{"compound": "gas-phase dissociative ionization e⁻ + iPrOH → CH3CH(CH2)OH⁺ (rearranged) + H + 2 e⁻", "system": "parent molecule: isopropanol", "method": "B2GP-PLYP-D3(BJ)//ωB97X-D3(BJ)", "remark": "this method's mean absolute error is over its lab check's limit", "thermochemical reaction threshold ΔE(0 K) [eV]": 9.99}
{"compound": "S substituting for Al at the Σ5 (210)[001] symmetric tilt grain boundary in CsCl-type RuAl", "system": "0.84 solute atoms per nm²", "method": "PBEsol + Landauer transport", "remark": "the same calculation in r2SCAN missed its lab check on pure metals' clean boundaries; may not be converged", "solute-induced increase in specific grain boundary resistance [fΩ m²]": 0.23, "areal resistance [fΩ m²]": 1.93, "mean electron reflectivity [%]": 72.1, "Landauer conductance divided by cross-sectional area [×10¹⁵ S/m²]": 0.3735}
{"compound": "the aqueous cleavage of the Hf-O bond of HfF3-OSi(OH)3 (a cluster model of a silicate of Hf) by H2O2 (keeping its O-O bond)", "system": "3 further explicit waters, etchant at 1 mol/L, a path on which the metal first binds the new group", "method": "PBE0-D3(BJ)/SMD//B3LYP-D4", "remark": "this method missed its lab check; the metal has fewer neighbors than in many solids, so may react far more easily than its film; the metal may hold too few waters; ωB97M-V's barriers on metals are below measured ones; forms with a further bridge, which can be much lower, were left out", "effective activation Gibbs energy at 25 °C (maximum rise above the lowest preceding minimum, reactants included) [kJ/mol]": 58.0, "log10 of the per-bond transition state theory rate in s⁻¹ at 25 °C in 1 M etchant": 2.6}
{"compound": "Al2O3/In0.5Ga0.5As(001) stack (cation-terminated substrate)", "system": "O atom (bonded to 4 Al at 1.88 to 1.97 Å; 2.6 Å into the amorphous Al2O3 from the interface) in a stack", "method": "PBEsol ΔSCF on HSE06 geometries", "remark": "atoms' shifts narrowly missed their lab check; one small model of the interface; the alloy is an ordered stand-in", "O 1s core-level shift with respect to the mean binding energy in the a-Al2O3 interior [eV]": -0.28, "initial-state O 1s core-level shift with respect to the average line position inside the a-Al2O3 [eV]": 0.12, "final-state term of ΔEB(O 1s) relative to the mean line inside the a-Al2O3 [eV]": -0.40}
{"compound": "freestanding ZrO2 membrane with (001) faces and 4 cation layers, derived from the tetragonal P42/nmc polymorph", "system": "indices w.r.t. 3.6×3.6×5.2 Å cell, O swapped for 2 F on both sides, 2× per side per 26 Å²", "method": "r2SCAN+rVV10", "remark": "not checked against measurements; the film left that phase as it relaxed, and what it became depends on the search", "relative change in interlayer spacing from the bulk value for cation layers 1 and 2 (layer 1 at the surface, mean of the two faces) [%]": 4.5, "relative change in interlayer spacing from the bulk value for cation layers 2 and 3 (layer 1 at the surface, mean of the two faces) [%]": -6.3}
{"compound": "oxidative addition (OA) of gaseous HI to gaseous Ir(acac)(CO)2 giving gaseous IrH(acac)I(CO)2", "system": "acac: acetylacetonate", "method": "ωB97M-V//ωB97X-D3(BJ)", "remark": "this method missed its lab check on transition metals' reaction enthalpies; the path may end in a higher isomer of the product", "298 K reaction enthalpy [kJ/mol]": -79.8, "Gibbs free energy change for the reaction at 100 °C and 1 bar [kJ/mol]": -22.2, "Gibbs free energy change for the reaction at 200 °C and 1 bar [kJ/mol]": -6.1, "Gibbs free energy change for the reaction at 300 °C and 1 bar [kJ/mol]": 10.1, "Gibbs free energy change for the reaction at 400 °C and 1 bar [kJ/mol]": 26.2}
{"compound": "the reaction CH2C* → CHC* + H* on N/Ti-terminated TiN(100)", "method": "rev-vdW-DF2", "remark": "this method missed its lab check", "activation energy from the adsorbed reactant [eV]": 1.64}
{"compound": "amorphous Si3N4 with 4.3 NH2 and 4.3 NH per nm²", "system": "reaction RuCpEt(CO)2 → RuC9H10O2* (in which the surface's Si-N bond parts; RuCpEt(CO)2 = dicarbonyl(cyclopentadienyl)(ethyl)ruthenium) at a full inhibitor layer of acetylacetone (enol) (bound by Hacac + NH2* → C5H7O2* + NH3; 3.4 per nm²), 1.16 nm² cell, gas at 10 Pa", "method": "transition-state theory on HSE06-D3(BJ)//r2SCAN+rVV10", "remark": "not checked against measurements; from a constrained structure, not a true saddle; its edge-sharing tetrahedra may be unusually reactive; one patch of a glass that a learned potential made; the final products' energy is unknown; the slab has a lower form; with estimated vibrations", "log10(net TOF / s⁻¹) at 150 °C, without competing reactions": -63.0, "log10(net TOF / s⁻¹) at 250 °C, without competing reactions": -51.5, "log10(net TOF / s⁻¹) at 350 °C, without competing reactions": -43.7}
{"compound": "Cl adsorbed on clean Cu(100), coverage 11.8 nm⁻²", "system": "surface unit cell of 1.01 nm²", "method": "r2SCAN+rVV10", "remark": "a rebuilt layer, which a real surface needn't reach", "q_Cl from Bader charge analysis, averaged over added Cl with 4 Cu in the first coordination shell [e]": -0.52, "average Cl–Cu bond length of added Cl bonded to 4 Cu [Å]": 2.418}
{"compound": "reaction Ru(CH2CHCHCH2)(PhEt)* → Ru(cyclo[C(CHCH3)CHCHCHCHCH])(CH2CHCHCH2)* + H* on Ru(10-11)", "system": "PhEt: ethylbenzene", "method": "r2SCAN+rVV10//rev-vdW-DF2", "remark": "this method puts whole depositions too far uphill; a bond is so stretched that an adsorbate may be little more than its pieces", "reaction energy relative to isolated adsorbed species, without coadsorbate interactions [eV]": -0.71}
{"compound": "gaseous SH(NMe2)", "system": "name: (dimethylamido)hydridosulfur", "method": "r2SCAN-D4//ωB97X-D3(BJ)", "remark": "not checked against measurements", "ionization energy without geometry relaxation [eV]": 8.88, "first adiabatic ionization energy [eV]": 7.56, "adiabatic electron affinity (optimised anion fragmented but still loosely held together) [eV]": 0.41, "VDE of the anion (dissociated into weakly bound fragments) [eV]": 2.67}
{"compound": "Sb in place of one Si atom 3.2 Å below the Si-terminated Mo3Si(110) surface", "method": "rev-vdW-DF2", "Sb height above the topmost atoms of the clean surface [Å]": -3.18, "distance of Sb from the ideal lattice position [Å]": 0.05, "closest antimony–molybdenum contact distance [Å]": 2.72, "q_Bader(Sb) [e]": -0.39, "largest host-lattice atomic displacement u_max [Å]": 0.14}